Simulation summary

formula & symmetry & theory & result \\
\hline
Cr4ZnGeC2 & P-6m2 & DFT-r2SCAN & 3d-projected local density of states at the Fermi level per eV per chromium atom 0.64; 3d-projected local density of states at the Fermi level per eV per zinc atom 0.008; 4s-projected local density of states at the Fermi level per eV per germanium atom 0.042; 4p-projected local density of states at the Fermi level per eV per germanium atom 0.41; 2p-projected local density of states at the Fermi level per eV per carbon atom 0.088 \\
NiHf$_3$S$_6$ & R$\bar{3}$, rhombohedral & DFT-r2SCAN & 3d-projected local density of states at the Fermi level per eV per nickel atom 1.09; 5d-projected local density of states at the Fermi level per eV per hafnium atom 0.39; 3p-projected local density of states at the Fermi level per eV per sulfur atom 0.080 \\